{"compound": "AlO6Sn2Ta", "space_group": "P4/mmm", "method": "SevenNet-l3i5 (machine-learned potential)", "remark": "without LO-TO splitting", "highest phonon wavenumber at q = 0 (without LO–TO splitting) [cm⁻¹]": 721}